First-principles data

* Mn2InBiO6 in R3, #146, Sn_Bi defect, substituted fraction x = 1/4: r2SCAN+rVV10 net spin moment of the cell 33 μB, largest spin moment on one atom 3.986 μB